DFT results

Hf₂Zr₂SnS₁₀ (hafnium zirconium tin sulfide) in P3̄m1, -0.75% (0001) biaxial strain by PBE+D3(BJ) → perpendicular strain ε⊥ along the (0001) normal 0.331 %
Ti₃VC₂N₂ in R3m, -1.5% (0001) biaxial strain by GGA-PBEsol → perpendicular strain ε⊥ along the (0001) normal 0.972 %